DFT results

formula	symmetry	case	theory	remark	result
Ta4V4Pd	Cm	-	DFT (PBEsol)	-	D(E) averaged from about 0.4 eV below to about 0.4 eV above EF 1.015 states/eV per atom; E_mix (ref. Ta8Pd and V8Pd, both I4/mmm) 31.93 meV per atom
PdAl2	Fm-3m	Pt substituting for Al, 1 in 32	MS-PBEl	doubtful	D(E) averaged from about 0.4 eV below to about 0.4 eV above EF 0.368 states/eV per atom
orthorhombic InNi2La	Pmma	Ag incorporated on the In sublattice, 1 in every 8 substituted	r²SCAN+SOC	-	D(E) averaged from about 0.4 eV below to about 0.4 eV above EF 0.664 states/eV per atom
VCu2	Immm	-	DFT (PBEsol)	doubtful: it relaxed to a cell whose proportions differ from the given one's by over 8%	D(E) averaged from about 0.4 eV below to about 0.4 eV above EF 0.880 states/eV per atom
LaZrNi4Ga2	P-6m2	-	r2SCAN meta-GGA	-	D(E) averaged from about 0.4 eV below to about 0.4 eV above EF 0.658 states/eV per atom
tetragonal Co2B	I4/mcm	In incorporated on the Co sublattice, 1 in every 16 substituted	HSE06 hybrid DFT	doubtful: the cell isn't fully relaxed	D(E) averaged from about 0.4 eV below to about 0.4 eV above EF 0.212 states/eV per atom; spin polarization ratio near the Fermi energy 0.27 %; total spin magnetic moment of the cell 24 μ_B; largest local spin magnetic moment μ_spin 2.042 μ_B
tetragonal AlGa3Ir4Ca2	P-4m2	Zn incorporated on the Ga sublattice (4-fold site), 1 in every 12 substituted	HSE06 hybrid DFT	-	D(E) averaged from about 0.4 eV below to about 0.4 eV above EF 0.299 states/eV per atom
Ge2Si3C5	Imm2	-	DFT (PBEsol)	-	D(E) averaged from about 0.4 eV below to about 0.4 eV above EF 0.141 states/eV per atom
tetragonal Ni4YSb2	P4_2/mnm	neutral Y monovacancy, periodic cell with 28 atoms	r²SCAN+SOC	-	D(E) averaged from about 0.4 eV below to about 0.4 eV above EF 0.831 states/eV per atom
1T-TaS2	-	O incorporated on the S sublattice, 5.56% O-doped	DFT-LDA	doubtful: the cells may differ in a second way, such as a distortion that only some of them made, so their differences needn't come from the stated change	D(E) averaged from about 0.4 eV below to about 0.4 eV above EF 0.395 states/eV per atom
hexagonal Ru2B3	P6_3/mmc	Ni incorporated on the Ru sublattice, 1 in every 16 substituted	r²SCAN+rVV10	-	D(E) averaged from about 0.4 eV below to about 0.4 eV above EF 0.219 states/eV per atom
rhombohedral GeCr2VSe6	R3	Al incorporated on the Ge sublattice, 1 in every 4 substituted	HSE06 hybrid DFT	-	D(E) averaged from about 0.4 eV below to about 0.4 eV above EF 0.109 states/eV per atom; spin polarization ratio near the Fermi energy -46.59 %; total spin magnetic moment of the cell 31 μ_B; largest local spin magnetic moment μ_spin 3.162 μ_B
rhombohedral Al4RhIr2Ti	R-3m	-	HSE06 hybrid DFT	not the ground state; doubtful: the run may have ended in a false, metastable or unconverged electronic or spin state	D(E) averaged from about 0.4 eV below to about 0.4 eV above EF 0.278 states/eV per atom; spin polarization ratio near the Fermi energy 54.23 %; largest local spin magnetic moment μ_spin 1.202 μ_B
tetragonal Cu3CoTi4	P4mm	Mo incorporated on the Ti sublattice (site 1 of 3), 1 in every 16 substituted	r²SCAN+rVV10	-	D(E) averaged from about 0.4 eV below to about 0.4 eV above EF 0.756 states/eV per atom
monoclinic Cu2Ag7	C2/m	neutral B interstitial, periodic cell with 36 atoms	vdW-DF2	-	D(E) averaged from about 0.4 eV below to about 0.4 eV above EF 0.267 states/eV per atom
monoclinic Cu8AgNiPt2	P2/m	neutral C interstitial, periodic cell with 24 atoms	DFT (PBEsol)	-	D(E) averaged from about 0.4 eV below to about 0.4 eV above EF 0.340 states/eV per atom